## vertical BiTeBr/PtSSe heterostructure of monolayers
HSE06 with r2SCAN's spin-orbit shift results
theoretical band gap of PtSSe: 2.11 eV
theoretical band gap of BiTeBr: 1.41 eV